According to rev-vdW-DF2, H adatom on Al/Sc-terminated Al3Sc(111) with 8.6 CH3 per nm² preadsorbed (surface cell area 1.16 nm²) has a closest H(ads)–Al(surf) contact of 1.72 Å and a closest H(ads)–Sc(surf) contact of 2.00 Å.